DFT results

| Compound | Space group | Case | Theory | Result |
|---|---|---|---|---|
| C₂₀Br₁₄N₄ | #2 | at p = 3 GPa | rVV10 | computed lowest direct band-gap energy E_dir 1.082 eV |
| BaPb2 | P6/mmm | - | rev-vdW-DF2 | cell volume per atom 40.4 Å^3/atom |